According to DFT (r2SCAN), As_Si× in VTaSi₂As₂ [#99] (supercell of 24 atoms) has a DOS near EF (about ±0.4 eV) of 0.270 states/eV per atom. At the DFT (PBEsol) level, a neutral Sn-on-Zr antisite (6-fold site) in Zr10NiSnSb4 [C2] (32-atom cell) shows a DOS near EF (about ±0.4 eV) of 0.852 states/eV per atom.